Compound & Space group & System & Functional & Remark & Surface energy σ [J/m2] \\
\hline
(110) B2 AgSc surface & Pm-3m & t$_{film}$ = 12.0 Å & DFT (PBEsol) & - & 1.3 \\
(100) AuCu$_{2}$Sn surface & Ama2 & t$_{film}$ = 6.5 Å & PBE+rVV10L & doubtful: it includes the strain energy of another functional's geometry & 1.0 \\
hexagonal Na3Sb & P63/mmc & (10-10) surface, 9.2 Å film & revTPSS & doubtful: it includes the strain energy of another functional's geometry & 0.7 \\
NiAs-type MgTe & P63/mmc & (10-10) surface, 18.1 Å film & PBE+D4 & - & 0.7 \\